## a Ru vacancy in a stack of amorphous HfO2 between Ru(0001) electrodes, in the electrode's outer plane at interface 1, at a site bonded to 1 Hf + 9 Ru, 10.5×10¹³ per cm²
r2SCAN results
remark: one site in one model
shortest distance across the vacancy, Ru-Ru: 2.55 Å